Simulation summary

We ran r2SCAN on the (311) surface of CoCu7 in Fm-3m and found that its surface energy is 1.90 J/m2.

We ran r2SCAN on the (11-20) surface of Lu3MgZrN5 in #156 and found that its surface energy is 2.41 J/m2.

We ran r2SCAN on the (20-1) surface of GaAl2V3O12 in C2 and found that its surface energy is 0.98 J/m2.

We ran r2SCAN on the (110) surface of MgMnN2 in #122 and found that its surface energy is 1.45 J/m2.

We ran r2SCAN+rVV10 on the (102) surface of MgSb2S4 in #62 and found that its surface energy is 0.41 J/m2.

When the (01-11) surface of Hf3TaFe8 in #156 is calculated with r2SCAN, the surface energy is 2.69 J/m2.

When the (100) surface of GdRuO4 in #29 is calculated with r2SCAN, the surface energy is 1.09 J/m2.

We ran r2SCAN on the (11-1) surface of Si2B11P in #8 (remark: may be polar) and found that its surface energy is 2.70 J/m2.

We ran r2SCAN on the (10-3) surface of ordered Be2GaGe1.5Si0.5N5 in #4 and found that its surface energy is 1.77 J/m2.

When the (11-23) surface of Fe8Al in #148 is calculated with r2SCAN, the surface energy is 2.53 J/m2.

We ran r2SCAN on the (131) surface of Co2NiB2 in #65 and found that its surface energy is 2.38 J/m2.

We ran r2SCAN on the (111) surface of Ta3W in #223 and found that its surface energy is 2.91 J/m2.

When the (212) surface of TiO2 in #137 is calculated with r2SCAN, the surface energy is 0.93 J/m2. Measurements on TiO2 (rutile, P42/mnm) find a mean surface energy of 2.2 J/m² (anhydrous surface).

When the (11-23) surface of Al3VO7 in #160 is calculated with r2SCAN (remark: may be polar), the surface energy is 1.49 J/m2.

When the (001) surface of MgB2C4 in #15 is calculated with r2SCAN, the surface energy is 1.26 J/m2.

When the (010) surface of YMoO3 in #62 is calculated with r2SCAN+U (remark: may be polar), the surface energy is 1.90 J/m2.

When the (101) surface of ZrWN2 in C2/m is calculated with r2SCAN, the surface energy is 2.08 J/m2.

We ran r2SCAN+rVV10 on the (11-20) surface of ZnAlSbSe in #160 and found that its surface energy is 0.56 J/m2.

When the (001) surface of CaIrO3 in Pnma is calculated with r2SCAN, the surface energy is 1.50 J/m2.

We ran r2SCAN on the (11-1) surface of Ca2Fe3IrGe4 in #1 and found that its surface energy is 1.09 J/m2.

We ran r2SCAN+rVV10 on the (0001) surface of ordered FrNdMg0.5Cd0.5Po3 in #156 and found that its surface energy is 0.40 J/m2.

We ran r2SCAN on the (11-1) surface of Ag2Co(SO4)F3 in #1 (remark: may be polar) and found that its surface energy is 0.37 J/m2.

We ran r2SCAN+rVV10 on the (100) surface of ordered Mg0.125Hg0.5Zn0.375S in #81 and found that its surface energy is 0.58 J/m2.

When the (10-12) surface of ordered LaBeGe0.5Si0.5 in #186 is calculated with PBEsol, the surface energy is 1.39 J/m2.

We ran r2SCAN on the (011) surface of alpha-LiAlH4 and found that its surface energy is 0.21 J/m2.

We ran r2SCAN+rVV10 on the (10-1) surface of ZnSn2Sb2 in C2/m and found that its surface energy is 0.64 J/m2.

We ran r2SCAN on the (105) surface of Fe2Al2Ge in #139 and found that its surface energy is 1.36 J/m2.

We ran r2SCAN on the (001) surface of MoSi2-type FeAl2 in #139 and found that its surface energy is 1.60 J/m2.

We ran r2SCAN on the (211) surface of GeNb4Te8 in #44 and found that its surface energy is 0.39 J/m2.

When the (1-10) surface of Tl2Se2O7 in #1 is calculated with r2SCAN, the surface energy is 0.11 J/m2.

When the (310) surface of Ru4O9 in #15 is calculated with r2SCAN, the surface energy is 1.32 J/m2.

We ran r2SCAN on the (201) surface of TcAs3 in #62 and found that its surface energy is 1.07 J/m2.